[r²SCAN + SOC] SrO2 [Pnma, No. 62], CB electrons: thermopower S with 1e+18 carriers/cm³ at 900 K = -715 μV/K, thermopower S with 1e+19 carriers/cm³ at 900 K = -517 μV/K, thermopower S with 1e+20 carriers/cm³ at 900 K = -321 μV/K, thermopower S with 1e+21 carriers/cm³ at 900 K = -137 μV/K
[HSE06 + SOC] LiGaO2 [Pna21], electrons: thermopower S with 1e+18 carriers/cm³ at 900 K = -525 μV/K, thermopower S with 1e+19 carriers/cm³ at 900 K = -329 μV/K, thermopower S with 1e+20 carriers/cm³ at 900 K = -149 μV/K
[r²SCAN + SOC] Cu2Sr4O7 [P2_1/c, No. 14], CB electrons (remark: The undoped crystal's own electrons and holes change the coefficient by 10 μV/K or more up to 10¹⁹ per cm³ at 900 K, and the second set's often at heavier doping and lower temperature too. Those values hang on the gap, and on giving electrons and holes the same relaxation time. r2SCAN usually makes a gap too narrow. HSE06 gives these bands a gap of 2.18 eV): thermopower S with 1e+18 carriers/cm³ at 900 K = -196 μV/K, thermopower S with 1e+19 carriers/cm³ at 900 K = -525 μV/K, thermopower S with 1e+20 carriers/cm³ at 900 K = -371 μV/K, thermopower S with 1e+21 carriers/cm³ at 900 K = -169 μV/K
[r²SCAN + SOC] AgBaF5 [P-1, No. 2], CB electrons (remark: The undoped crystal's own electrons and holes change the coefficient by 10 μV/K or more up to 10¹⁹ per cm³ at 900 K, and the second set's often at heavier doping and lower temperature too. Those values hang on the gap, and on giving electrons and holes the same relaxation time. r2SCAN usually makes a gap too narrow. HSE06 gives these bands a gap of 2.98 eV; The electrons are so heavy that they may hop rather than move in bands, which the calculation assumes): thermopower S with 1e+18 carriers/cm³ at 900 K = -226 μV/K, thermopower S with 1e+19 carriers/cm³ at 900 K = -630 μV/K, thermopower S with 1e+20 carriers/cm³ at 900 K = -442 μV/K, thermopower S with 1e+21 carriers/cm³ at 900 K = -241 μV/K
[r²SCAN + SOC] Te2Se [R3m, No. 160], holes (remark: The undoped crystal's own electrons and holes change the coefficient by 10 μV/K or more up to 10¹⁹ per cm³ at 600 K and up to 10²⁰ at 900 K, and the second set's often at heavier doping and lower temperature too. Those values, of which some even have their sign reversed, hang on the gap, and on giving electrons and holes the same relaxation time. r2SCAN usually makes a gap too narrow. HSE06 gives these bands a gap of 0.41 eV): thermopower S with 1e+18 carriers/cm³ at 900 K = -10 μV/K, thermopower S with 1e+19 carriers/cm³ at 900 K = 88 μV/K, thermopower S with 1e+20 carriers/cm³ at 900 K = 339 μV/K, thermopower S with 1e+21 carriers/cm³ at 900 K = 184 μV/K
[r²SCAN + SOC] BeZn3S4 [I-42m, No. 121], CB electrons: thermopower S with 1e+18 carriers/cm³ at 900 K = -490 μV/K, thermopower S with 1e+19 carriers/cm³ at 900 K = -299 μV/K, thermopower S with 1e+20 carriers/cm³ at 900 K = -163 μV/K
[HSE06 + SOC] Ag2CdSiS4 [I-42m], electrons: thermopower S with 1e+18 carriers/cm³ at 900 K = -450 μV/K, thermopower S with 1e+19 carriers/cm³ at 900 K = -257 μV/K, thermopower S with 1e+20 carriers/cm³ at 900 K = -99 μV/K
[r²SCAN + SOC] Zn2CaF6 [C2/m, No. 12], CB electrons: thermopower S with 1e+18 carriers/cm³ at 900 K = -562 μV/K, thermopower S with 1e+19 carriers/cm³ at 900 K = -364 μV/K, thermopower S with 1e+20 carriers/cm³ at 900 K = -178 μV/K
[r²SCAN + SOC] ordered Bi2Te1.5Se1.5 [Cm, No. 8], holes (remark: The undoped crystal's own electrons and holes change the coefficient by 10 μV/K or more up to 10¹⁸ per cm³ at 300 K, up to 10¹⁹ at 600 K and up to 10²⁰ at 900 K, and the second set's often at heavier doping and lower temperature too. Those values, of which some even have their sign reversed, hang on the gap, and on giving electrons and holes the same relaxation time. r2SCAN usually makes a gap too narrow. HSE06 gives these bands a gap of 0.21 eV): thermopower S with 1e+18 carriers/cm³ at 900 K = -16 μV/K, thermopower S with 1e+19 carriers/cm³ at 900 K = 24 μV/K, thermopower S with 1e+20 carriers/cm³ at 900 K = 204 μV/K, thermopower S with 1e+21 carriers/cm³ at 900 K = 99 μV/K
[HSE06 + SOC] triclinic Mg2B2O5, holes: thermopower S with 1e+18 carriers/cm³ at 900 K = 819 μV/K, thermopower S with 1e+19 carriers/cm³ at 900 K = 620 μV/K, thermopower S with 1e+20 carriers/cm³ at 900 K = 422 μV/K, thermopower S with 1e+21 carriers/cm³ at 900 K = 222 μV/K
[HSE06 + SOC] Hf2Se3S [P-3m1], holes: thermopower S with 1e+18 carriers/cm³ at 900 K = 601 μV/K, thermopower S with 1e+19 carriers/cm³ at 900 K = 440 μV/K, thermopower S with 1e+20 carriers/cm³ at 900 K = 250 μV/K, thermopower S with 1e+21 carriers/cm³ at 900 K = 93 μV/K
[HSE06 + SOC] Bi3O4Cl [C2/c, No. 15], CB electrons: thermopower S with 1e+18 carriers/cm³ at 900 K = -610 μV/K, thermopower S with 1e+19 carriers/cm³ at 900 K = -413 μV/K, thermopower S with 1e+20 carriers/cm³ at 900 K = -226 μV/K, thermopower S with 1e+21 carriers/cm³ at 900 K = -87 μV/K
[HSE06 + SOC] defect chalcopyrite Ga2HgTe4, holes: thermopower S with 1e+18 carriers/cm³ at 900 K = 602 μV/K, thermopower S with 1e+19 carriers/cm³ at 900 K = 408 μV/K, thermopower S with 1e+20 carriers/cm³ at 900 K = 234 μV/K, thermopower S with 1e+21 carriers/cm³ at 900 K = 98 μV/K
[HSE06 + SOC] beta-BaO2H2, CB electrons: thermopower S with 1e+18 carriers/cm³ at 900 K = -526 μV/K, thermopower S with 1e+19 carriers/cm³ at 900 K = -330 μV/K, thermopower S with 1e+20 carriers/cm³ at 900 K = -149 μV/K
[HSE06 + SOC] Nb6Mg3O11 [P-3m1, No. 164], CB electrons: thermopower S with 1e+18 carriers/cm³ at 900 K = -644 μV/K, thermopower S with 1e+19 carriers/cm³ at 900 K = -537 μV/K, thermopower S with 1e+20 carriers/cm³ at 900 K = -340 μV/K, thermopower S with 1e+21 carriers/cm³ at 900 K = -143 μV/K
[r²SCAN + SOC] Sr3Li4Ge2N6 [C2/m, No. 12], CB electrons: thermopower S with 1e+18 carriers/cm³ at 900 K = -636 μV/K, thermopower S with 1e+19 carriers/cm³ at 900 K = -440 μV/K, thermopower S with 1e+20 carriers/cm³ at 900 K = -258 μV/K, thermopower S with 1e+21 carriers/cm³ at 900 K = -102 μV/K
[HSE06 + SOC] LaSb3O9 [Cmcm, No. 63], holes: thermopower S with 1e+18 carriers/cm³ at 900 K = 736 μV/K, thermopower S with 1e+19 carriers/cm³ at 900 K = 538 μV/K, thermopower S with 1e+20 carriers/cm³ at 900 K = 340 μV/K, thermopower S with 1e+21 carriers/cm³ at 900 K = 145 μV/K
[r²SCAN + SOC] BiSr2 [I4/mmm, No. 139], holes (remark: The undoped crystal's own electrons and holes change the coefficient by 10 μV/K or more up to 10²⁰ per cm³ at 300 K, up to 10²¹ at 600 K and up to 10²¹ at 900 K, and the second set's often at heavier doping and lower temperature too. Those values, of which some even have their sign reversed, hang on the overlap, and on giving electrons and holes the same relaxation time. r2SCAN can close a real gap. HSE06 gives these bands no gap): thermopower S with 1e+18 carriers/cm³ at 900 K = -12 μV/K, thermopower S with 1e+19 carriers/cm³ at 900 K = -12 μV/K, thermopower S with 1e+20 carriers/cm³ at 900 K = -7 μV/K, thermopower S with 1e+21 carriers/cm³ at 900 K = 18 μV/K
[r²SCAN + SOC] ordered Sr0.25Ca0.75Te [Cmmm, No. 65], CB electrons: thermopower S with 1e+18 carriers/cm³ at 900 K = -631 μV/K, thermopower S with 1e+19 carriers/cm³ at 900 K = -433 μV/K, thermopower S with 1e+20 carriers/cm³ at 900 K = -240 μV/K, thermopower S with 1e+21 carriers/cm³ at 900 K = -86 μV/K
[HSE06 + SOC] stannite SnCdAg2Se4, CB electrons: thermopower S with 1e+18 carriers/cm³ at 900 K = -322 μV/K, thermopower S with 1e+19 carriers/cm³ at 900 K = -173 μV/K, thermopower S with 1e+20 carriers/cm³ at 900 K = -67 μV/K
[r²SCAN + SOC] alpha-MoHg2O4, holes: thermopower S with 1e+18 carriers/cm³ at 900 K = 705 μV/K, thermopower S with 1e+19 carriers/cm³ at 900 K = 507 μV/K, thermopower S with 1e+20 carriers/cm³ at 900 K = 313 μV/K, thermopower S with 1e+21 carriers/cm³ at 900 K = 138 μV/K
[HSE06 + SOC] Y(SeO3)F [P21/m], electrons: thermopower S with 1e+18 carriers/cm³ at 900 K = -732 μV/K, thermopower S with 1e+19 carriers/cm³ at 900 K = -534 μV/K, thermopower S with 1e+20 carriers/cm³ at 900 K = -338 μV/K, thermopower S with 1e+21 carriers/cm³ at 900 K = -156 μV/K
[r²SCAN + SOC] Sn2Sb2Te4S [P-3m1, No. 164], holes (remark: The undoped crystal's own electrons and holes change the coefficient by 10 μV/K or more up to 10¹⁸ per cm³ at 300 K, up to 10¹⁹ at 600 K and up to 10²⁰ at 900 K, and the second set's often at heavier doping and lower temperature too. Those values hang on the gap, and on giving electrons and holes the same relaxation time. r2SCAN usually makes a gap too narrow. HSE06 gives these bands a gap of 0.11 eV): thermopower S with 1e+18 carriers/cm³ at 900 K = 59 μV/K, thermopower S with 1e+19 carriers/cm³ at 900 K = 125 μV/K, thermopower S with 1e+20 carriers/cm³ at 900 K = 224 μV/K, thermopower S with 1e+21 carriers/cm³ at 900 K = 89 μV/K
[r²SCAN + SOC] AlHg2CuSe4 [I-4, No. 82], CB electrons (remark: The undoped crystal's own electrons and holes change the coefficient by 10 μV/K or more up to 10¹⁸ per cm³ at 600 K and up to 10¹⁹ at 900 K, and the second set's often at heavier doping and lower temperature too. Those values hang on the gap, and on giving electrons and holes the same relaxation time. r2SCAN usually makes a gap too narrow. HSE06 gives these bands a gap of 0.82 eV): thermopower S with 1e+18 carriers/cm³ at 900 K = -94 μV/K, thermopower S with 1e+19 carriers/cm³ at 900 K = -107 μV/K
[r²SCAN + SOC] Zr2FePdBi2 [I-42d], holes (remark: The undoped crystal's own electrons and holes change the coefficient by 10 μV/K or more up to 10¹⁸ per cm³ at 600 K and up to 10¹⁹ at 900 K, and the second set's often at heavier doping and lower temperature too. Those values, of which some even have their sign reversed, hang on the gap, and on giving electrons and holes the same relaxation time. HSE06 gives these bands a gap of 1.00 eV): thermopower S with 1e+18 carriers/cm³ at 900 K = -32 μV/K, thermopower S with 1e+19 carriers/cm³ at 900 K = 327 μV/K, thermopower S with 1e+20 carriers/cm³ at 900 K = 427 μV/K, thermopower S with 1e+21 carriers/cm³ at 900 K = 237 μV/K
[r²SCAN + SOC] BaSrHfSnO6 [F-43m], electrons: thermopower S with 1e+18 carriers/cm³ at 900 K = -529 μV/K, thermopower S with 1e+19 carriers/cm³ at 900 K = -334 μV/K, thermopower S with 1e+20 carriers/cm³ at 900 K = -171 μV/K
[r²SCAN + SOC] cubic spinel In2CdO4, holes (remark: The undoped crystal's own electrons and holes change the coefficient by 10 μV/K or more up to 10¹⁸ per cm³ at 900 K, and the second set's often at heavier doping and lower temperature too. Those values hang on the gap, and on giving electrons and holes the same relaxation time. r2SCAN usually makes a gap too narrow. HSE06 gives these bands a gap of 2.53 eV; The holes are so heavy that they may hop rather than move in bands, which the calculation assumes): thermopower S with 1e+18 carriers/cm³ at 900 K = 928 μV/K, thermopower S with 1e+19 carriers/cm³ at 900 K = 743 μV/K, thermopower S with 1e+20 carriers/cm³ at 900 K = 545 μV/K, thermopower S with 1e+21 carriers/cm³ at 900 K = 347 μV/K
[r²SCAN + SOC] Na2RbBO3 [Pmmn, No. 59], CB electrons: thermopower S with 1e+18 carriers/cm³ at 900 K = -539 μV/K, thermopower S with 1e+19 carriers/cm³ at 900 K = -343 μV/K, thermopower S with 1e+20 carriers/cm³ at 900 K = -160 μV/K
[HSE06 + SOC] Ba4Te2SeS [P2/m], electrons: thermopower S with 1e+18 carriers/cm³ at 900 K = -636 μV/K, thermopower S with 1e+19 carriers/cm³ at 900 K = -438 μV/K, thermopower S with 1e+20 carriers/cm³ at 900 K = -245 μV/K, thermopower S with 1e+21 carriers/cm³ at 900 K = -89 μV/K
[r²SCAN + SOC] InGeS3 [C2/m, No. 12], holes (remark: The undoped crystal's own electrons and holes change the coefficient by 10 μV/K or more up to 10¹⁹ per cm³ at 900 K, and the second set's often at heavier doping and lower temperature too. Those values hang on the gap, and on giving electrons and holes the same relaxation time. r2SCAN usually makes a gap too narrow. HSE06 gives these bands a gap of 1.41 eV): thermopower S with 1e+18 carriers/cm³ at 900 K = 20 μV/K, thermopower S with 1e+19 carriers/cm³ at 900 K = 498 μV/K, thermopower S with 1e+20 carriers/cm³ at 900 K = 320 μV/K, thermopower S with 1e+21 carriers/cm³ at 900 K = 124 μV/K
[HSE06 + SOC] BaAl2GeS6 [P1], electrons: thermopower S with 1e+18 carriers/cm³ at 900 K = -752 μV/K, thermopower S with 1e+19 carriers/cm³ at 900 K = -554 μV/K, thermopower S with 1e+20 carriers/cm³ at 900 K = -356 μV/K, thermopower S with 1e+21 carriers/cm³ at 900 K = -164 μV/K
[r²SCAN + SOC] RhYGe2 [Immm, No. 71], CB electrons (remark: The undoped crystal's own electrons and holes change the coefficient by 10 μV/K or more up to 10²¹ per cm³ at 300 K, up to 10²¹ at 600 K and up to 10²¹ at 900 K, and the second set's often at heavier doping and lower temperature too. Those values hang on the overlap, and on giving electrons and holes the same relaxation time): thermopower S with 1e+18 carriers/cm³ at 900 K = -7 μV/K, thermopower S with 1e+19 carriers/cm³ at 900 K = -7 μV/K, thermopower S with 1e+20 carriers/cm³ at 900 K = -7 μV/K, thermopower S with 1e+21 carriers/cm³ at 900 K = -9 μV/K